Calculated properties

PBEsol run on SnZnSSe, 2D sheet (remark: doubtful) finished: ionization potential = 5.54 eV
HSE06 run on Y2Se3 in Fddd, (001) surface, 12.1 Å film finished: mean distance to the nearest neighbour = 2.778 Å, distance between the film's outermost nuclei = 10.17 Å, shortest distance between two atoms = 2.718 Å
LDA run on Mg2Y2Cu in Ibam finished: density of states within about 0.2 eV of the Fermi level = 0.842 states/eV per atom
PBEsol run on Pd8ZnIn2, (110)-cut slab, ~12 Å thick, indexed on the ordered crystal's axes finished: density of states within about 0.2 eV of the Fermi level = 0.459 states/eV per atom
PBEsol run on Fe3Ge in Pm-3m, Bi substituting for Ge, 1 in 8 finished: density of states within about 0.4 eV of the Fermi level = 1.007 states/eV per atom, spin polarisation near the Fermi level = -51.64 %, net spin moment of the cell = 49.32 μB, largest spin moment on one atom = 2.147 μB
PBEsol run on monoclinic TlZnCl3 in No. 12 finished: formation energy = -1.11 eV/atom
WC run on HfZnAl2 in P4/mmm, Cd substituting for Zn, 1 in 8 finished: density of states within about 0.4 eV of the Fermi level = 0.264 states/eV per atom
r²SCAN run on trigonal TiCrN2 in No. 164, Co dopant on a Cr site (site 2 of 2), substitution level 1/12 (remark: not the ground state) finished: substitution energy = 1.60 eV
LDA run on rhombohedral Y8C3N in No. 166, neutral Y monovacancy (next to 2 C and 1 N), 24-site supercell finished: density of states within about 0.4 eV of the Fermi level = 0.838 states/eV per atom
mBEEF run on orthorhombic ZrSnS3Se in No. 31, neutral Zr interstitial, 24-site supercell (remark: doubtful) finished: net spin moment of the cell = 0.443 μB, largest spin moment on one atom = 0.085 μB
HSEsol run on Pd4Si, (101) film, about 9 Å thick, with Au for the outermost Pd finished: work function = 4.91 eV
PBEsol run on CoCu3 in P-6m2 finished: bulk modulus = 180 GPa
r²SCAN run on BaMg11Zn in P-1, neutral Zn-on-Mg antisite (next to 2 Ba, 9 Mg and 1 Zn), 26-atom cell finished: density of states within about 0.4 eV of the Fermi level = 0.424 states/eV per atom
r²SCAN+D3(BJ)-ATM+SOC run on chalcopyrite CdSnP2, Se dopant on a Sn site, substitution level 1/8 (remark: doubtful: it includes the strain energy of another functional's geometry) finished: substitution energy = 2.62 eV
r²SCAN+SOC run on tetragonal Ca2Rh3AlSi4 in No. 115 finished: density of states within about 0.4 eV of the Fermi level = 0.479 states/eV per atom
SCAN+rVV10 run on IrCo2Al3 in P4/mmm, neutral Al-on-Co antisite, 24-atom cell finished: density of states within about 0.4 eV of the Fermi level = 0.262 states/eV per atom, spin polarisation near the Fermi level = 25.00 %, net spin moment of the cell = 4.173 μB, largest spin moment on one atom = 0.869 μB
SG4 run on monoclinic In2AlF6 in No. 12, (010) slab, slab thickness = 10.8 Å (remark: doubtful) finished: work function = 5.48 eV
r²SCAN run on triclinic Ba2LaRuO6 in No. 2, Ir dopant on a Ru site, substitution level 1/4 (remark: not the ground state) finished: net spin moment of the cell = 11 μB, largest spin moment on one atom = 1.813 μB
HSE06 run on hexagonal VNiP in No. 189, Fe dopant on a Ni site, substitution level 1/9 (remark: doubtful: the average over energy may be far from the value at the Fermi level itself, and can even change the other way) finished: density of states within about 0.4 eV of the Fermi level = 0.459 states/eV per atom
vdW-DF2 run on monoclinic ordered TlCl0.6Br0.4 in No. 12 (remark: doubtful) finished: electron effective mass = 0.34 m_e
SevenNet-0+D3(BJ) (machine-learned potential) run on orthorhombic CsRbMgMnF6 in No. 47 finished: volume = 15.3 Å³/atom
r²SCAN+rVV10 run on Mg2Pt4Pd2B in I4/mmm, (101) surface, 13.9 Å film finished: work function = 5.05 eV
LDA run on tetragonal V2CoOs in No. 123 finished: volume = 12.3 Å³/atom
rVV10 run on rhombohedral ZrBrCl in No. 160, 2D sheet, number of layers: 1 (remark: doubtful) finished: electron affinity = 3.37 eV
HSE06 run on hexagonal KScO2 in No. 194, (11-20) slab, slab thickness = 4.8 Å finished: surface energy = 1.16 J/m2
HSE06 run on tetragonal Au9CuIn2 in No. 123, Ga dopant on an Au site (site 4 of 4), substitution level 1/18 finished: density of states within about 0.4 eV of the Fermi level = 0.230 states/eV per atom
BEEF-vdW run on monoclinic ordered InAs0.25Sb0.75 in No. 6 finished: calculated gap between filled and empty levels = 0.000 eV
PBEsol run on Ni3Cu4 in C2/m, (001) surface, 5.2 Å film finished: density of states within about 0.2 eV of the Fermi level = 1.183 states/eV per atom, spin polarisation near the Fermi level = -42.40 %, largest spin moment on one atom = 0.402 μB
vdW-DF-cx run on HfTiSe4 in Imma, (110) surface, 12.9 Å film finished: ionization potential = 5.32 eV
PBEsol run on MnPd4Al5 in P4/mmm, (110) surface, 4.3 Å film finished: largest spin moment on one atom = 3.275 μB
PBEsol run on tetragonal FeIr3 in No. 123, Ca dopant on an Ir site (site 1 of 2), substitution level 1/24 finished: lattice constant a = 3.791 Å, lattice constant c = 3.783 Å, mean distance from the doped site to its 12 nearest neighbours = 2.765 Å, change in volume per atom = 1.762 %
PET-MAD-S 1.6 (machine-learned potential) run on V4Ru4Ir5 in I4/m finished: lowest optical phonon at the zone centre (negative if imaginary) = 66.65 cm⁻¹